Calculated properties

Formula & Symmetry & System & Theory & DMFT-calculated electronic gap of the paramagnet [eV] & DMFT mass enhancement & DMFT electronic specific heat coefficient per formula unit [mJ/(mol K²)] & Maximum persistent local magnetic moment along one axis in the paramagnetic state (DMFT) [μ_B] & Largest instantaneous local magnetic moment along one axis from DMFT [μ_B] \\
\hline
V$_{2}$NiPtSi$_{2}$ & Pmn2$_{1}$ & double counting: fixed, bands: pbesol, kelvin: 600 & PBEsol+DMFT at 600 K with a fixed double counting, paramagnetic & 0.0 & 1.87 & 26.7 & 0.92 & 2.13 \\